First-principles data

Compound  Symmetry  Functional  Bulk modulus B0 [GPa]
L12 LuPd3  -  DFT (PBEsol)  158
tetragonal MnFeHfGe2  No. 119  DFT (PBEsol)  169